Computed values

Crystal  Space group  System  Functional  Remark  Result
C (10$\bar{1}$0)  No. 194  graphitic structure, 17.0 Å slab, relaxed in the 1×1 cell, a cut that shares one atomic plane's atoms between the two sides, for the outermost C atom  r2SCAN+rVV10  may depend on the slab's thickness; r2SCAN probably overstates the clean faces' magnetism  outward displacement from the ideal bulk position -0.93 Å; in-plane shift Δr$_{∥}$ from the bulk lattice site 1.62 Å; q$_{Bader}$ -0.02 e; d$_{min}$(C-C) 1.426 Å
amorphous InGaZnO_x (In/Ga/Zn molar ratio 5/1/6)  -  O atom (bonded to 2 In and 2 Zn; 3.48 Å from the defect) at an O vacancy holding two H (charge 0; as two H on metals; the missing O was bonded to 1 In, 1 Ga and 1 Zn; nearest metals Zn at 1.9 Å, Ga at 1.9 Å, In at 2.3 Å, Zn at 3.4 Å and Zn at 3.5 Å)  DFT (r2SCAN)  such values missed their lab check; a learned potential made the glass  C_Q(¹⁷O) 2.37 MHz; electric-field-gradient (EFG) asymmetry η 0.80
isolated Cu adatom on Cu(100) with in-surface Mo at a concentration of 1/4 ML  -  -  r2SCAN+rVV10  this method missed its lab check on metal adatoms; the added element's arrangement is assumed  adatom adsorption energy E$_{ads}$ (gas-phase atom as zero, negative if bound) -3.561 eV
SiH$_{4}$ on a β-Si$_{3}$N$_{4}$(0001) substrate with NH$_{2}$ and NH areal densities of 6.0 and 6.0 nm⁻², respectively  -  coverage 0.67 per nm², intact  r2SCAN+rVV10  -  shortest nonbonded Si···N distance between adsorbate Si and surface N 3.26 Å; largest adsorption-induced change in Si-H bond length 0.007 Å
amorphous In-Ga-Zn oxide (In:Ga:Zn = 2:1:3)  -  Zn atom (bonded to 3 O; 3.29 Å from the defect) at interstitial H (charge -1; as H on metal; nearest metals In at 1.8 Å, In at 2.5 Å, In at 2.9 Å, In at 3.2 Å and Zn at 3.3 Å)  DFT (r2SCAN)  such values missed their lab check; a learned potential made the glass; usually not the lowest form at this charge  zinc-67 quadrupolar coupling C_Q 48.8 MHz; electric-field-gradient (EFG) asymmetry η 0.71
dissociation of gaseous IrF$_{2}$(NH$_{2}$)⁻ into IrF$_{2}$ and NH$_{2}$⁻  -  -  ωB97M-V//ωB97X-D3(BJ)  not checked against measurements  dissociation energy D_0 3.90 eV
amorphous phase of Si$_{2}$N$_{2}$O  -  one Kr atom, at one cell's bottleneck, in a ring of 5 Si, 4 N and 1 O atoms, centred 2.04 Å from the nearest atom of the undisturbed glass, closest contact Kr to Si 2.46 Å  transition-state theory on r2SCAN+rVV10  not checked against measurements; a learned potential made the glass; uncertain by an order of magnitude or more; a real film may be far more permeable  log₁₀[P/(mol m⁻¹ s⁻¹ Pa⁻¹)] (that cell, dilute gas, 25 °C) -126.5; log₁₀[P/(mol m⁻¹ s⁻¹ Pa⁻¹)] (that cell, dilute gas, 200 °C) -85.2; log₁₀[P/(mol m⁻¹ s⁻¹ Pa⁻¹)] (that cell, dilute gas, 400 °C) -64.3; log₁₀[P/(mol m⁻¹ s⁻¹ Pa⁻¹)] (that cell, dilute gas, 900 °C) -43.2
amorphous SiO$_{2}$ film surface with an areal OH density of 4.1/nm²  -  reaction O-H* + AlMe3 → O-AlMe2* + CH4 (AlMe3 = trimethylaluminium) at a full inhibitor layer of bis(dimethylamino)dimethylsilane (bound by SiMe2(NMe2)2 + H* → SiC4H12N* + C2H7N; 2.1 per nm²), less one molecule per cell,, 1.45 nm² cell, gas at 10 Pa  transition-state theory on HSE06-D3(BJ)//r2SCAN+rVV10  not checked against measurements; one patch of a glass that a learned potential made; the reference layer relaxed to a lower form; the slab has a lower form; with estimated vibrations  log10 of the net rate per site in s⁻¹ at 150 °C, ignoring competing reactions 4.0; log10 of the net rate per site in s⁻¹ at 250 °C, ignoring competing reactions 3.5; log10 of the net rate per site in s⁻¹ at 350 °C, ignoring competing reactions 2.9
Co segregated to the coincidence interface between Ru(0001) and N-terminated wurtzite AlN(000$\bar{1}$)  -  substituting on the most compressed Ru site, one solute atom per 0.76 nm², matched at 4:3 surface cells, rotated by 30°, AlN strained by 0.5% and 0.5%  DFT (r2SCAN)  not checked against measurements; an idealized interface, with no sites tried inside the AlN  E$_{seg}$ relative to a substitutional site in bulk Ru (negative if bound) 0.08 eV
InGaZnO$_{4}$ (amorphous)  -  Zn atom (neighbours O at 1.95, 1.95, 1.98 and 2.00 Å; nearest metal Zn at 2.93 Å; 4.25 Å from the defect) at an O vacancy (charge +1; the missing O was bonded to 2 Ga and 2 Zn; nearest metals Ga at 1.6 Å, Zn at 1.9 Å, Zn at 2.4 Å, Ga at 2.4 Å and Zn at 3.5 Å)  DFT (r2SCAN)  a learned potential made the glass; this form is never the stable one in HSE06  spin-up minus spin-down s-electron count in the atomic PAW sphere 0.002 electrons; p component of the local spin magnetization in the PAW sphere 0.004 electrons; net spin of d character in the atom's projector augmented-wave sphere 0.003 electrons
HfO$_{2}$ on (001)-oriented Si  -  O atom (bonded to 4 Hf at 2.05 to 2.27 Å; 2.6 Å from the defect's centre; 4.4 Å into the amorphous HfO2 from the interface) at an O vacancy (charge 0; 4.2 Å into the amorphous HfO2 from the interface) in a stack  hybrid DFT (HSE06)  one small model of the interface  O IAO charge (ground state) -0.74 e
gas-phase reaction Te(NHtBu)2 → Te(NHtBu) + NHtBu  -  -  PBE0-D3(BJ)  not checked against measurements  ΔH$_{diss}$(298 K) of the bond 198.6 kJ mol⁻¹; ΔS$_{rxn}$ at 298 K and 1 bar 212 J/(mol K)
CH$_{2}$CH surface species on an MoSi$_{2}$(112) slab (tetragonal, Si-terminated)  -  -  RPBE//rev-vdW-DF2  the same calculation in rev-vdW-DF2 missed its lab check  ΔE$_{form}$ (ref. CH$_{4}$(g) and H$_{2}$(g)) 2.18 eV
Ga$_{2}$O$_{3}$ (amorphous)  -  Ga atom (neighbours O at 1.87, 1.88, 1.88, 1.99 and 2.07 Å; nearest metal Ga at 2.86 Å; 2.16 Å from the defect) at an O vacancy (charge +1; the missing O was bonded to 4 Ga; nearest metals Ga at 1.8 Å, Ga at 2.2 Å, Ga at 2.2 Å, Ga at 2.3 Å and Ga at 3.4 Å)  LAK on r2SCAN geometries  not checked against measurements; a learned potential made the glass; the isotropic part lacks core polarization; this form is never the stable one in HSE06  ⁶⁹Ga isotropic HFC constant 25.3 MHz; ⁶⁹Ga principal hyperfine coupling (smallest in magnitude) 21.2 MHz; intermediate-magnitude ⁶⁹Ga A-tensor principal component 22.4 MHz; ⁶⁹Ga hyperfine tensor eigenvalue of greatest magnitude 32.2 MHz
bare ($\bar{1}$11) surface of monoclinic ZrO$_{2}$  -  ligand transfer O* + SOCl2 → O-SOCl* + Cl*, which hands Cl to a top Zr atom (originally bonded to 6 O), 1.33 nm² cell  HSE06-D3(BJ)//r2SCAN+rVV10  not checked against measurements; the ligand ends on another atom  reaction barrier with respect to the adsorbed reactant 0.08 eV; transition state energy with respect to the separated reactants -1.23 eV; energy barrier for the back reaction 2.13 eV; E$_{a}$,overall (largest rise from any state to a later one) 0.08 eV
amorphous In-Ga-Zn oxide (In:Ga:Zn = 1:1:2)  -  O atom (bonded to 2 In and 2 Zn at 1.96 to 2.28 Å), defect-free, quenched sample 5  LAK on r2SCAN geometries  such values missed their lab check; a learned potential made the glass  C_Q(¹⁷O) -1.92 MHz